According to r²SCAN, an In atom (bonded to 5 O; to 6 O without the defect; 2.93 Å from the defect) at an O vacancy (charge 0; the missing O was bonded to 3 In and 1 Zn; nearest metals In at 1.6 Å, Zn at 1.8 Å, In at 2.0 Å, In at 2.9 Å and In at 3.7 Å) in amorphous In-Zn oxide (In:Zn = 2:1) (remark: such values missed their lab check, which had only other elements; a learned potential made the glass; includes a lasting rearrangement of the glass) has a ¹¹⁵In C_Q of 305 MHz and a quadrupolar asymmetry parameter η<sub>Q</sub> of 0.43. At the LAK on r2SCAN geometries level, an In atom (bonded to 5 O; 3.41 Å from the defect) at an O vacancy (charge +2; the missing O was bonded to 3 In; nearest metals In at 2.2 Å, In at 2.4 Å, In at 2.7 Å, Zn at 2.9 Å and In at 3.4 Å) in amorphous In-Zn mixed oxide with a molar In-to-Zn ratio of 5:1 (remark: such values missed their lab check, which had only other elements; a learned potential made the glass) shows a ¹¹⁵In C_Q of 90 MHz. According to LAK on r2SCAN geometries, an In atom (bonded to 6 O; 2.76 Å from the defect) at interstitial H (charge -1; as a hydroxyl; nearest metals In at 2.1 Å, In at 2.4 Å, In at 2.4 Å, In at 2.7 Å and In at 2.8 Å) in amorphous In-Ga oxide (In:Ga = 2:1) (remark: such values missed their lab check, which had only other elements; a learned potential made the glass; the structure isn't a minimum in HSE06; it may ionize in a larger cell; metals trap two of the electrons, and in HSE06 such forms are almost never as stable as charge +1) has a ¹¹⁵In C_Q of 129 MHz. At the r²SCAN level, an In atom (bonded to 4 O; to 6 O without the defect; 2.69 Å from the defect) at an O vacancy (charge +2; the missing O was bonded to 3 In and 1 Zn; nearest metals In at 2.1 Å, In at 2.4 Å, In at 2.7 Å, Zn at 2.8 Å and Zn at 3.4 Å) in amorphous In-Ga-Zn oxide (In:Ga:Zn = 2:1:3) (remark: such values missed their lab check, which had only other elements; a learned potential made the glass; includes a lasting rearrangement of the glass) shows a ¹¹⁵In C_Q of -230 MHz and a quadrupolar asymmetry parameter η<sub>Q</sub> of 0.08. According to r²SCAN, an In atom (bonded to 5 O; to 6 O without the defect; 2.51 Å from the defect) at an O vacancy holding one H (charge +1; as H on metal; the missing O was bonded to 3 In and 2 Zn; nearest metals Zn at 1.9 Å, In at 2.1 Å, In at 2.5 Å, In at 2.7 Å and Zn at 2.7 Å) in amorphous In-Zn oxide (In:Zn = 1:2) (remark: such values missed their lab check, which had only other elements; a learned potential made the glass) has a ¹¹⁵In C_Q of -213 MHz and a quadrupolar asymmetry parameter η<sub>Q</sub> of 0.86. At the LAK on r2SCAN geometries level, an In atom (bonded to 6 O; 2.30 Å from the defect) at an O vacancy with one H 4.2 Å away (charge +1; as H on metal; the missing O was bonded to 3 In and 1 Zn; the metals nearest to the vacant site are In at 2.0 Å, In at 2.3 Å, In at 2.5 Å, Zn at 2.6 Å and Zn at 2.6 Å) in amorphous In-Zn mixed oxide with a molar In-to-Zn ratio of 1:1 (remark: such values missed their lab check, which had only other elements; a learned potential made the glass; the sign means little, as η is near 1) shows a ¹¹⁵In C_Q of 151 MHz. At the r²SCAN level, an In atom (bonded to 6 O at 2.09 to 2.28 Å) in amorphous oxide with a metal composition of In:Ga:Zn = 3:2:1 (pristine structure from quench run 3) (remark: such values missed their lab check, which had only other elements; a learned potential made the glass; the sign means little, as η is near 1) shows a ¹¹⁵In C_Q of 97 MHz and a quadrupolar asymmetry parameter η<sub>Q</sub> of 0.94. At the HSE06 on r2SCAN geometries level, an In atom (neighbours O at 2.07, 2.08, 2.10, 2.13 and 2.23 Å; nearest metal Zn at 3.05 Å; 2.74 Å from the defect) at interstitial H (charge +1; as a hydroxyl; nearest metals In at 2.6 Å, Ga at 2.7 Å, In at 2.7 Å, In at 2.9 Å and In at 3.0 Å) in amorphous oxide with a metal composition of In:Ga:Zn = 3:1:1 (remark: such values missed their lab check, which had only other elements; a learned potential made the glass) shows a ¹¹⁵In C_Q of -244 MHz and a quadrupolar asymmetry parameter η<sub>Q</sub> of 0.65. At the r²SCAN level, an In atom (bonded to 6 O at 2.04 to 2.38 Å) in amorphous oxide with a metal composition of In:Ga:Zn = 4:1:1 (pristine structure from quench run 6) (remark: such values missed their lab check, which had only other elements; a learned potential made the glass) shows a ¹¹⁵In C_Q of -353 MHz and a quadrupolar asymmetry parameter η<sub>Q</sub> of 0.16. At the r²SCAN level, an In atom (bonded to 5 O; to 6 O without the defect; 2.35 Å from the defect) at an O vacancy holding one H (charge -1; as H on metal; the missing O was bonded to 3 In and 1 Ga; nearest metals Ga at 2.0 Å, In at 2.3 Å, In at 2.3 Å, In at 2.4 Å and Ga at 2.8 Å) in amorphous oxide with a metal composition of In:Ga:Zn = 2:3:1 (remark: such values missed their lab check, which had only other elements; a learned potential made the glass; it may ionize in a larger cell; metals trap two of the electrons, and in HSE06 such forms are almost never as stable as charge +1; includes a lasting rearrangement of the glass) shows a ¹¹⁵In C_Q of -321 MHz and a quadrupolar asymmetry parameter η<sub>Q</sub> of 0.78. According to r²SCAN, an In atom (neighbours O at 2.09, 2.10, 2.14, 2.17 and 2.49 Å; nearest metal Zn at 3.22 Å; 1.8 Å from the defect) at an O vacancy (charge +2; the missing O was bonded to 3 In; nearest metals In at 1.8 Å, In at 2.4 Å, In at 2.5 Å, In at 3.2 Å and In at 3.3 Å) in amorphous oxide with a metal composition of In:Ga:Zn = 10:1:1 (remark: such values missed their lab check, which had only other elements; a learned potential made the glass) has a ¹¹⁵In C_Q of -223 MHz and a quadrupolar asymmetry parameter η<sub>Q</sub> of 0.37. According to r²SCAN, an In atom (bonded to 4 O at 2.04 to 2.14 Å) in amorphous oxide with a metal composition of In:Ga:Zn = 1:4:1 (pristine structure from quench run 8) (remark: such values missed their lab check, which had only other elements; a learned potential made the glass) has a ¹¹⁵In C_Q of -208 MHz and a quadrupolar asymmetry parameter η<sub>Q</sub> of 0.85. According to HSE06 on r2SCAN geometries, an In atom (bonded to 6 O; 3.66 Å from the defect) at interstitial H (charge -1; as H on metal; nearest metals In at 1.7 Å, In at 3.1 Å, In at 3.1 Å, In at 3.2 Å and In at 3.5 Å) in amorphous form of In<sub>2</sub>O<sub>3</sub> (remark: such values missed their lab check, which had only other elements; a learned potential made the glass; usually not the lowest form at this charge; includes a lasting rearrangement of the glass) has a ¹¹⁵In C_Q of 184 MHz. According to r²SCAN, an In atom (with a share of the trapped electrons; neighbours O at 2.07, 2.19 and 2.20 Å; nearest metal Ga at 2.54 Å; 2.72 Å from the defect) at interstitial H (charge -1; as a hydroxyl; nearest metals Ga at 2.4 Å, Ga at 2.7 Å, Ga at 2.7 Å, In at 2.7 Å and In at 2.8 Å) in amorphous oxide with a metal composition of In:Ga:Zn = 1:3:2 (remark: such values missed their lab check, which had only other elements; a learned potential made the glass; metals trap two of the electrons, and in HSE06 such forms are almost never as stable as charge +1) has a ¹¹⁵In C_Q of -454 MHz and a quadrupolar asymmetry parameter η<sub>Q</sub> of 0.06. According to r²SCAN, an In atom (neighbours O at 2.10, 2.13, 2.14, 2.22 and 2.24 Å; H at 1.97 Å; nearest metal In at 3.15 Å; 1.97 Å from the defect) at an O vacancy holding one H (charge +1; as H on metal; the missing O was bonded to 3 In; nearest metals In at 2.2 Å, In at 2.5 Å, In at 2.6 Å, In at 2.8 Å and Ga at 3.0 Å) in amorphous In-Ga mixed oxide with a molar In-to-Ga ratio of 3:1 (remark: such values missed their lab check, which had only other elements; a learned potential made the glass) has a ¹¹⁵In C_Q of -88 MHz and a quadrupolar asymmetry parameter η<sub>Q</sub> of 0.81. According to r²SCAN, an In atom (bonded to 6 O; 2.58 Å from the defect) at interstitial H (charge +1; as a hydroxyl; nearest metals Zn at 2.3 Å, Zn at 2.5 Å, Zn at 2.5 Å, Zn at 2.5 Å and In at 2.6 Å) in amorphous In-Zn mixed oxide with a molar In-to-Zn ratio of 1:3 (remark: such values missed their lab check, which had only other elements; a learned potential made the glass) has a ¹¹⁵In C_Q of 159 MHz and a quadrupolar asymmetry parameter η<sub>Q</sub> of 0.53.